Simulation summary

crystal & symmetry & system & method & result \\
\hline
Si & Fd-3m & ordered alloy with Te on 1 of 16 Si sites, neutral Si15Te cell of symmetry F-43m, in shear on (111) along [11-2], other stresses relaxed & r²SCAN & Cauchy shear stress at 1.4% shear strain 0.47 GPa; Cauchy shear stress at 3.5% shear strain 1.10 GPa; Cauchy shear stress at 7% shear strain 1.85 GPa; Cauchy shear stress at 8.8% shear strain 2.18 GPa; Cauchy shear stress at 10.5% shear strain 2.52 GPa; Cauchy shear stress at 14% shear strain 3.18 GPa \\
AlN (aluminum nitride) & P6$_{3}$mc & WZ structure, constant hydrostatic P = 4 GPa, (0001)[1$\bar{1}$00] shear loading, other σ$_{ij}$ relaxed, stress and strain referenced to the unsheared crystal at P & RPBE & Cauchy shear stress at 21% shear strain 17.5 GPa; Cauchy shear stress at 24.5% shear strain 18.7 GPa; Cauchy shear stress at 28% shear strain 19.1 GPa; Cauchy shear stress at 31.5% shear strain 18.8 GPa; Cauchy shear stress at 35% shear strain 16.6 GPa \\